DFT results

According to r²SCAN+U, Br₆CdRbU in P3̄1c has a mean Bader charge (Rb) of 0.88 e, a mean Bader charge (Cd) of 1.11 e, a mean Bader charge (U) of 2.04 e and a mean Bader charge (Br) of -0.67 e. According to r²SCAN+rVV10, Sc₃Se₈Tl₃U in R3̄m has a mean Bader charge (Tl) of 0.59 e, a mean Bader charge (Sc) of 1.80 e, a mean Bader charge (U) of 1.96 e and a mean Bader charge (Se) of -1.14 e. At the r²SCAN level, AgGa₂Sr₈ in C2/m shows a mean Bader charge (Sr) of 1.04 e, a mean Bader charge (Ag) of -2.69 e and a mean Bader charge (Ga) of -2.81 e. At the r²SCAN+rVV10 level, AlClS in C2/m shows a mean Bader charge (Al) of 2.38 e, a mean Bader charge (S) of -1.56 e and a mean Bader charge (Cl) of -0.82 e. According to r²SCAN, GeIr₂LaSn in P4/nmm has a mean Bader charge (La) of 1.65 e, a mean Bader charge (Ir) of -1.19 e, a mean Bader charge (Sn) of 0.49 e and a mean Bader charge (Ge) of 0.24 e. According to r²SCAN, ScTiIr2 in P4/mmm has a mean Bader charge (Sc) of 1.61 e, a mean Bader charge (Ti) of 1.60 e and a mean Bader charge (Ir) of -1.61 e. According to r²SCAN, HfZn2Ga5 in C2/m has a mean Bader charge (Hf) of 1.30 e, a mean Bader charge (Zn) of 0.06 e and a mean Bader charge (Ga) of -0.28 e. According to r²SCAN, AuGa₂SrZn in I4̄m2 has a mean Bader charge (Sr) of 1.40 e, a mean Bader charge (Au) of -1.04 e, a mean Bader charge (Zn) of -0.06 e and a mean Bader charge (Ga) of -0.15 e. According to r²SCAN+rVV10, NaClO₄·2H₂O in P1̄ has a mean Bader charge (Na) of 0.90 e, a mean Bader charge (H) of 0.62 e, a mean Bader charge (Cl) of 3.33 e and a mean Bader charge (O) of -1.12 e. At the r²SCAN level, BBe₅Ni₆ in Cmmm shows a mean Bader charge (Ni) of -1.26 e, a mean Bader charge (Be) of 1.57 e and a mean Bader charge (B) of -0.29 e. At the r²SCAN level, B₄EuGa₃O₁₂ in C2 shows a mean Bader charge (Eu) of 2.17 e, a mean Bader charge (Ga) of 2.09 e, a mean Bader charge (B) of 2.43 e and a mean Bader charge (O) of -1.51 e. At the r²SCAN level, Ag₄Al₂Mg₃ in C2/m shows a mean Bader charge (Mg) of 1.57 e, a mean Bader charge (Ag) of -1.47 e and a mean Bader charge (Al) of 0.59 e. According to r²SCAN, Al₃Cu₂Zr₂ in Cmcm has a mean Bader charge (Zr) of 1.31 e, a mean Bader charge (Cu) of -1.47 e and a mean Bader charge (Al) of 0.11 e. At the r²SCAN level, Ni4Rh5 in I4/mmm shows a mean Bader charge (Ni) of 0.15 e and a mean Bader charge (Rh) of -0.12 e. At the r²SCAN+rVV10 level, As₂BaZn₂ in Fddd shows a mean Bader charge (Ba) of 1.37 e, a mean Bader charge (Zn) of 0.50 e and a mean Bader charge (As) of -1.18 e. At the r²SCAN level, Ca₂CuFeO₃Se in P4/nmm shows a mean Bader charge (Ca) of 1.57 e, a mean Bader charge (Cu) of 0.34 e, a mean Bader charge (Fe) of 1.72 e, a mean Bader charge (O) of -1.37 e and a mean Bader charge (Se) of -1.08 e.